Computed values

| compound | symmetry | theory | remark | enthalpy of mixing ΔH_mix from the P4/mmm end members V₂Ir₃Al and V₂Ir₃In [meV per atom] |
|---|---|---|---|---|
| tetragonal InAlIr₆V₄ | I4/mmm | LDA | doubtful: it includes the strain energy of another functional's geometry | 30.40 |